Computed values

When the oxidation by aqueous H$_2$O$_2$ of the Si–Si bond in silicon modeled as a Si(SiH$_3$)F$_2$–SiH$_3$ cluster (no supplementary explicit waters, 1 mol·L⁻¹ etchant, one-step oxidation pathway) is calculated with PBE0-D3(BJ)/SMD//B3LYP-D4 (remark: this method missed its lab check; the change with temperature is unreliable; a closed shell was kept, though an open one is lower), the base-10 logarithm of the per-bond Eyring rate in s⁻¹ at 80 °C and an etchant concentration of 1 mol L⁻¹ is -4.9.
We ran ωB97M-V/C-PCM//B3LYP-D4 on Si–N bond rupture upon H$_3$PO$_4$ attack on the silicon nitride model compound Si(OH)$_3$-NHSi(NH$_2$)$_3$ in aqueous media (associative attack at 1 molar etchant, with 3 more water molecules included explicitly) (remark: this method missed its lab check; the change with temperature is unreliable; ωB97M-V's Si-N barriers are far below those from measured etch rates) and found that its base-10 logarithm of the per-bond Eyring rate in s⁻¹ at 80 °C and an etchant concentration of 1 mol L⁻¹ is 5.3 and its base-10 logarithm of the per-bond Eyring rate in s⁻¹ at 160 °C and an etchant concentration of 1 mol L⁻¹ is 5.6.
We ran ωB97M-V/C-PCM//B3LYP-D4 on the breaking of the Hf-O bond by aqueous F⁻ in hafnium silicate modeled as the cluster HfF$_3$-OSi(OH)$_3$ (microsolvated by 3 extra waters, 1 mol/L etchant, metal binds the entering ligand first) (remark: this method missed its lab check; the change with temperature is unreliable; the metal has fewer neighbors than in many solids, so may react far more easily than its film; the metal may hold too few waters; ωB97M-V's barriers on metals are below measured ones; forms with a further bridge, which can be much lower, were left out) and found that its base-10 logarithm of the per-bond Eyring rate in s⁻¹ at 80 °C and an etchant concentration of 1 mol L⁻¹ is 4.9.
We ran PBE0-D3(BJ)/SMD//B3LYP-D4 on H$_3$PO$_4$-induced splitting of TaO(OH)$_2$-OTaO(OH)$_2$ (Ta$_2$O$_5$ model cluster) at its Ta–O bond under aqueous conditions (1 explicit waters added, 1 mol/L etchant, incoming group attaches to the metal first) (remark: this method missed its lab check; the change with temperature is unreliable; the metal has fewer neighbors than in many solids, so may react far more easily than its film; the metal may hold too few waters; ωB97M-V's barriers on metals are below measured ones; forms with a further bridge, which can be much lower, were left out) and found that its base-10 logarithm of the per-bond Eyring rate in s⁻¹ at 80 °C and an etchant concentration of 1 mol L⁻¹ is 4.3 and its base-10 logarithm of the per-bond Eyring rate in s⁻¹ at 160 °C and an etchant concentration of 1 mol L⁻¹ is 5.8.
When the aqueous reaction Si(OH)$_3$-CH$_3$ + H2O (Si–C cleavage, low-k organosilicate cluster model) (model with 2 extra explicit waters, reacting directly in pure water without forming an adduct) is calculated with ωB97M-V/C-PCM//B3LYP-D4 (remark: this method missed its lab check; the change with temperature is unreliable), the log10 of the pseudo-first-order Eyring rate constant per bond in s⁻¹ at 80 °C in pure water is -21.7 and the log10 of the pseudo-first-order Eyring rate constant per bond in s⁻¹ at 160 °C in pure water is -17.2.
When the aqueous cleavage of the Si-O bond of Si(OH)2-O in the ring Si(OH)2O(SiH2O)3 (a cluster model of SiO2) by OH⁻ with N(CH3)4⁺ (3 further explicit waters, etchant at 1 mol/L, its parts already together, associative path) is calculated with PBE0-D3(BJ)/SMD//B3LYP-D4 (remark: this method missed its lab check; the change with temperature is unreliable), the base-10 logarithm of the per-bond Eyring rate in s⁻¹ at 80 °C and a pre-associated etchant concentration of 1 mol L⁻¹ is 4.2.
We ran ωB97M-V/C-PCM//B3LYP-D4 on HF-induced splitting of Si(OH)$_3$-OSi(OH)$_3$ (SiO$_2$ model cluster) at its Si–O bond under aqueous conditions (associative attack at 1 molar etchant, with 6 more water molecules included explicitly) (remark: this method missed its lab check; the change with temperature is unreliable) and found that its base-10 logarithm of the per-bond Eyring rate in s⁻¹ at 80 °C and an etchant concentration of 1 mol L⁻¹ is 2.6.
When H$_2$F$_3$⁻-induced splitting of Si(CH$_3$)$_3$-NHSiH$_3$ (SiCN model cluster) at its Si–N bond under aqueous conditions (direct reaction in 1 M etchant without forming an adduct, 3 extra explicit solvent waters) is calculated with LC-ωPBE-D3(BJ)/SMD//B3LYP-D4 (remark: this method missed its lab check; the change with temperature is unreliable; ωB97M-V's Si-N barriers are far below those from measured etch rates), the base-10 logarithm of the per-bond Eyring rate in s⁻¹ at 80 °C and an etchant concentration of 1 mol L⁻¹ is 3.3.
We ran r2SCAN-D4/SMD//B3LYP-D4 on the aqueous cleavage of the B-O bond of B(OH)F-OSi(OH)3 (a cluster model of borosilicate glass) by H2F3⁻ (3 further explicit waters, etchant at 1 mol/L, associative path) (remark: this method missed its lab check; the change with temperature is unreliable; rough, as its top isn't a saddle) and found that its base-10 logarithm of the per-bond Eyring rate in s⁻¹ at 80 °C and an etchant concentration of 1 mol L⁻¹ is 7.0.
When the aqueous oxidation of the Si-Si bond of SiH3-SiH3 (a cluster model of silicon) by H2O2 with H3O⁺ (3 additional explicit water molecules, 1 M preassociated etchant, single-step oxidation) is calculated with ωB97M-V/C-PCM//B3LYP-D4 (remark: this method missed its lab check; another saddle is lower in this method), the base-10 logarithm of the per-bond Eyring rate in s⁻¹ at 25 °C and a pre-associated etchant concentration of 1 mol L⁻¹ is -11.7.
When the aqueous oxidation of the Si-Si bond of Si(OH)3-SiH2CH3 (a cluster model of carbon-doped silicon) by peracetic acid (3 further explicit waters, etchant at 1 mol/L, multistep oxidation) is calculated with LC-ωPBE-D3(BJ)/SMD//B3LYP-D4 (remark: this method missed its lab check; the change with temperature is unreliable), the base-10 logarithm of the per-bond Eyring rate in s⁻¹ at 80 °C and an etchant concentration of 1 mol L⁻¹ is -2.2.
When the oxidative attack of HO$_2$⁻ on the Si–Si bond of the Si(OH)$_3$–SiH(SiH$_3$)$_2$ cluster model of Si in water (3 extra explicit H2O, [etchant] = 1 M, multistep oxidation pathway) is calculated with ωB97M-V/C-PCM//B3LYP-D4 (remark: this method missed its lab check; the change with temperature is unreliable), the base-10 logarithm of the per-bond Eyring rate in s⁻¹ at 80 °C and an etchant concentration of 1 mol L⁻¹ is 7.6.
We ran DLPNO-CCSD(T)/CBS//B3LYP-D4 plus ωB97M-V/SMD solvation on F⁻-mediated splitting of Si(OH)$_2$F-OSi(OH)$_3$ (SiO$_2$ model cluster) at its Si–O bond under aqueous conditions (with 1 more explicit water and 1 M etchant, adduct-forming associative path) (remark: this method missed its lab check; the change with temperature is unreliable; with so few waters the barrier may be far off) and found that its base-10 logarithm of the per-bond Eyring rate in s⁻¹ at 80 °C and an etchant concentration of 1 mol L⁻¹ is 3.2.
When the aqueous cleavage of the Si-N bond of Si(NHSiH3)2(NH2)-NHSiH3 (a cluster model of silicon nitride) by HF with H3PO4 (3 further explicit waters, etchant at 1 mol/L, its parts already together, associative path) is calculated with r2SCAN-D4/SMD//B3LYP-D4 (remark: this method missed its lab check; the change with temperature is unreliable; ωB97M-V's Si-N barriers are far below those from measured etch rates), the base-10 logarithm of the per-bond Eyring rate in s⁻¹ at 80 °C and a pre-associated etchant concentration of 1 mol L⁻¹ is 7.6 and the base-10 logarithm of the per-bond Eyring rate in s⁻¹ at 160 °C and a pre-associated etchant concentration of 1 mol L⁻¹ is 7.3.
We ran ωB97M-V/C-PCM//B3LYP-D4 on Zn–O cleavage by HF(aq) in Zn(OH)(H$_2$O)$_2$–OGa(OH)$_2$(H$_2$O) (In, Ga, Zn or Sn oxide model cluster, e.g. for IGZO or ITO) (microsolvated by 3 extra waters, 1 mol/L etchant, metal binds the entering ligand first) (remark: this method missed its lab check; the change with temperature is unreliable; the metal has fewer neighbors than in many solids, so may react far more easily than its film; the metal may hold too few waters; ωB97M-V's barriers on metals are below measured ones; forms with a further bridge, which can be much lower, were left out) and found that its base-10 logarithm of the per-bond Eyring rate in s⁻¹ at 80 °C and an etchant concentration of 1 mol L⁻¹ is 7.5.
We ran r2SCAN-D4/SMD//B3LYP-D4 on the aqueous cleavage of the Hf-O bond of Hf(OH)3-OZr(OH)3 (a cluster model of doped or mixed HfO2) by HCl (3 further explicit waters, etchant at 1 mol/L, its parts already together, a path on which the metal first binds the new group) (remark: this method missed its lab check; the change with temperature is unreliable; the metal has fewer neighbors than in many solids, so may react far more easily than its film; the metal may hold too few waters; ωB97M-V's barriers on metals are below measured ones; forms with a further bridge, which can be much lower, were left out) and found that its base-10 logarithm of the per-bond Eyring rate in s⁻¹ at 80 °C and a pre-associated etchant concentration of 1 mol L⁻¹ is 5.1.
We ran LC-ωPBE-D3(BJ)/SMD//B3LYP-D4 on the aqueous cleavage of the V-O bond of VO(OH)2-OVO(OH)2 (a cluster model of V2O5) by acid hydrolysis with H3O⁺ (3 further explicit waters, etchant at 1 mol/L, hydrolysis) (remark: this method missed its lab check; the change with temperature is unreliable; the metal has fewer neighbors than in many solids, so may react far more easily than its film; the metal may hold too few waters; ωB97M-V's barriers on metals are below measured ones; forms with a further bridge, which can be much lower, were left out) and found that its base-10 logarithm of the per-bond Eyring rate in s⁻¹ at 160 °C and an etchant concentration of 1 mol L⁻¹ is 1.3.
We ran LC-ωPBE-D3(BJ)/SMD//B3LYP-D4 on the aqueous cleavage of the Y-O bond of YCl2(H2O)-OY(OH)2(H2O) (a cluster model of Y2O3) by water (3 further explicit waters, in pure water, hydrolysis) (remark: this method missed its lab check; the change with temperature is unreliable; the metal has fewer neighbors than in many solids, so may react far more easily than its film; the metal may hold too few waters; ωB97M-V's barriers on metals are below measured ones; forms with a further bridge, which can be much lower, were left out) and found that its log10 of the pseudo-first-order Eyring rate constant per bond in s⁻¹ at 80 °C in pure water is 4.7 and its log10 of the pseudo-first-order Eyring rate constant per bond in s⁻¹ at 160 °C in pure water is 6.0.
We ran LC-ωPBE-D3(BJ)/SMD//B3LYP-D4 on the oxidation of the Ga–As bond in the GaAs cluster model Ga(OH)$_2$(H$_2$O)-AsH$_2$ by H$_2$O$_2$ in aqueous solution (6 extra explicit H2O, [etchant] = 1 M, multistep oxidation pathway) (remark: this method missed its lab check; the change with temperature is unreliable; the metal has fewer neighbors than in many solids, so may react far more easily than its film; the metal may hold too few waters; ωB97M-V's barriers on metals are below measured ones) and found that its base-10 logarithm of the per-bond Eyring rate in s⁻¹ at 80 °C and an etchant concentration of 1 mol L⁻¹ is -8.2.
We ran ωB97M-V/C-PCM//B3LYP-D4 on the aqueous cleavage of the Ge-O bond of GeH(SiH3)2-OH (a cluster model of SiGe) by H2O2 (keeping its O-O bond) (3 further explicit waters, etchant at 1 mol/L, direct path with no adduct) (remark: this method missed its lab check; the change with temperature is unreliable) and found that its base-10 logarithm of the per-bond Eyring rate in s⁻¹ at 80 °C and an etchant concentration of 1 mol L⁻¹ is -2.6.
We ran r2SCAN-D4/SMD//B3LYP-D4 on Si–C bond scission in Si(OH)$_3$-CH$_3$, a molecular model of low-k organosilicate glass, via acidic hydrolysis with H$_3$O⁺ in water (reactants plus 2 explicit H2O, etchant conc. 1 M, dissociative mechanism) (remark: this method missed its lab check; the change with temperature is unreliable; probably too high, as the hydronium must stay beside the bond) and found that its base-10 logarithm of the per-bond Eyring rate in s⁻¹ at 80 °C and an etchant concentration of 1 mol L⁻¹ is -10.6 and its base-10 logarithm of the per-bond Eyring rate in s⁻¹ at 160 °C and an etchant concentration of 1 mol L⁻¹ is -7.8.
We ran LC-ωPBE-D3(BJ)/SMD//B3LYP-D4 on the reaction in which OH⁻, accompanied by N(CH$_3$)$_4$⁺, splits the Si–N bond of the silicon nitride model fragment Si(NH$_2$)(OH)$_2$-NH$_2$ in an aqueous medium (reactants plus 3 explicit H2O, preformed etchant complex conc. 1 M, associative mechanism) (remark: this method missed its lab check; the change with temperature is unreliable; ωB97M-V's Si-N barriers are far below those from measured etch rates) and found that its base-10 logarithm of the per-bond Eyring rate in s⁻¹ at 80 °C and a pre-associated etchant concentration of 1 mol L⁻¹ is 3.3.
When the aqueous cleavage of the Ti-O bond of Ti(OH)3-OTi(OH)3 (a cluster model of TiO2) by water (4 further explicit waters, in pure water, hydrolysis) is calculated with ωB97M-V/C-PCM//B3LYP-D4 (remark: this method missed its lab check; the change with temperature is unreliable; the metal has fewer neighbors than in many solids, so may react far more easily than its film; the metal may hold too few waters; ωB97M-V's barriers on metals are below measured ones; forms with a further bridge, which can be much lower, were left out), the log10 of the pseudo-first-order Eyring rate constant per bond in s⁻¹ at 80 °C in pure water is 5.0 and the log10 of the pseudo-first-order Eyring rate constant per bond in s⁻¹ at 160 °C in pure water is 4.2.
When F⁻-mediated splitting of Zr(OH)$_3$-OZr(OH)$_3$ (ZrO$_2$ model cluster) at its Zr–O bond under aqueous conditions (microsolvated by 4 extra waters, 1 mol/L etchant, metal binds the entering ligand first) is calculated with r2SCAN-D4/SMD//B3LYP-D4 (remark: this method missed its lab check; the change with temperature is unreliable; the metal has fewer neighbors than in many solids, so may react far more easily than its film; the metal may hold too few waters; ωB97M-V's barriers on metals are below measured ones; forms with a further bridge, which can be much lower, were left out), the base-10 logarithm of the per-bond Eyring rate in s⁻¹ at 80 °C and an etchant concentration of 1 mol L⁻¹ is 6.1.